- the reaction CH3CH2I* → CH2CH2I* + H* on Mo(110) precovered with 1.8 CH2CHCHCH2 per nm², 1.12 nm² cell: harmonic transition-state theory on RPBE//rev-vdW-DF2 (remark: the layer has a lower arrangement that the search missed; any barrier to entering the layer is left out; the saddle is mainly another motion than the bond's breaking; further bonds break past the saddle) log₁₀ of the reaction probability per gas-surface collision at 300 °C, without blocking by the layer -2.9